Computed values

According to PET-OMat-S (machine-learned potential), Ag2B2SeTe3 [C2] (+1.5% biaxial strain in the (001) plane) has a V/N of 23.6 Å³ per atom.
According to r²SCAN+D4, RbAgCdTe2 [I-4m2] has a V/N of 32.1 Å³ per atom.
According to WC, Na2LiBi [P6_3/mmc] (remark: doubtful: it includes the strain energy of another functional's geometry) has an E_f of -0.46 eV per atom.
At the PBEsol level, GaAl4P2As3 [I-4m2] (remark: without LO-TO splitting) shows an ω_max(Γ) of 429 cm^-1.